With DD-RSH-CAM, we obtain for the point defect Na_i in zinc-blende ZnS a dNN(Na–Zn) at q = +1 of 2.56 angstrom.